Simulation summary

compound; symmetry; method; V/N [A^3/atom]
Pd4CaBa2Sb3; P-4m2, no. 115; r²SCAN+rVV10; 25